{"formula": "zinc-blende gallium phosphide", "sg": "F4̄3m, no. 216", "case": "S_P–N_P pair, charge 0, spin 1/2, about Cs symmetry, nucleus: S with 4 Ga at 2.40 to 2.59 Å, part of the defect, 2.59 Å from the atom with the most spin", "xc": "r2SCAN on HSE06 geometries", "remark": "this charge is never the stable one", "CQ(³³S) [MHz]": 5.65, "local spin population from Voronoi analysis [electrons]": 0.056}
{"formula": "fragmentation of the vapor-phase Fe(CO)₃(py) complex on electron capture into a Fe(CO)₃⁻ ion and a pyridine molecule", "case": "py: pyridine", "xc": "r2SCAN-D4//ωB97X-D3(BJ)", "remark": "not checked against measurements; a ground state's spin is unsure", "Eth (thermochemical, 0 K) [eV]": -0.39}
{"formula": "bare Cu(100) substrate", "case": "ordered monolayer of the alcohol C18H38O (R-OH → RO* + ½ H2, R = octadecyl), 4.51 molecules/nm², 2 per cell", "xc": "rev-vdW-DF2", "remark": "this kind of calculation missed its lab check", "SAM thickness (uncoated surface's top atom to molecules' top atom, H atoms excluded) [angstrom]": 19.7}
{"formula": "Mn-for-Ti substitution at the (113) twin boundary of C54-TiSi₂", "case": "solute loading 1.4 atoms nm⁻², a the shortest axis, c the longest", "xc": "PBEsol + Landauer transport", "remark": "the same calculation in r2SCAN missed its lab check on pure metals' clean boundaries; what a magnetic solute adds depends strongly on the functional; the functionals differ on the solute's moment; may not be converged; its magnetic state is unsure", "AR_↑ [fΩ m²]": 3.80, "spin-down specific resistance [fΩ m²]": 3.80}
{"formula": "non-crystalline SiO₂ carrying 4.1 OH per nm² of surface", "case": "Ge atom (in Cl2Ge; bonded to 2 Cl, and to 2 O of the surface) of the adsorbed product of the step O-H* + O-GeCl3* → (O)2GeCl2* + HCl (earlier: GeCl4 binds at O-H and loses Cl as HCl), coverage = 0.69/nm2", "xc": "HSE06 ΔSCF on r2SCAN+rVV10 geometries", "remark": "its lab check passed, but had no case like this; one small patch, and a learned potential made the glass; the surface is metastable, as it has a lower form; a 3p hole stands in for the 3d one; the product may have lower forms", "BE(Ge 3d5/2) relative to E_vac of the surface prior to adsorption (single-line experimental calibration) [eV]": 38.70}
{"formula": "acetylacetonate loss Rh(acac)(CO)₂* → Rh(CO)₂* + acac* over Rh(111) carrying a preadsorbed Al layer of 11.4 per nm²", "case": "1.57 nm² cell, acac: acetylacetonate", "xc": "harmonic transition-state theory on RPBE//rev-vdW-DF2", "remark": "the surface itself rearranges; a bond is so stretched that an adsorbate may be little more than its pieces; it may split as it lands; the layer has a lower arrangement that the search missed; the barrier may be far too high, as the path may not begin at the reactant's lowest pose; the layer rearranges into a higher form than its reference, and a lower one may exist; the search may have missed a lower arrangement of the layer; may be too fast, as any rise to the separated fragments isn't counted", "log10 of the forward rate constant in s⁻¹ at 200 °C": 7.1, "log10 of the forward rate constant in s⁻¹ at 300 °C": 8.1, "log10 of the forward rate constant in s⁻¹ at 400 °C": 8.8}
{"formula": "bixbyite indium oxide", "case": "Na_In center, In site with O coordination number 6 and average bond distance 2.18 Å, supercell moment 1 μB for charge -1, 0 μB for charge -2", "xc": "DD-r2SCAN", "remark": "one charge is never the lowest (negative U); such values missed their lab check", "vertical luminescence energy for conduction-band electron capture, initial defect charge -1 [eV]": 0.52, "vertical excitation energy from the defect level to the CBM, initial charge state -2 [eV]": 2.81}
{"formula": "a-In–Ga–Zn–O with cation ratio In:Ga:Zn = 2:3:1", "case": "O atom (bonded to 1 In and 2 Ga; 2.34 Å from the defect) at an O vacancy holding one H (charge -1; as H on metal; the missing O was bonded to 2 In and 2 Ga; nearest metals In at 1.6 Å, In at 2.1 Å, Ga at 2.2 Å, Ga at 2.3 Å and Zn at 3.4 Å)", "xc": "r2SCAN", "remark": "such values missed their lab check; a learned potential made the glass; metals trap two of the electrons, and in HSE06 such forms are almost never as stable as charge +1", "C_Q (e²qQ/h) of ¹⁷O [MHz]": 4.92, "quadrupole asymmetry parameter η": 0.47}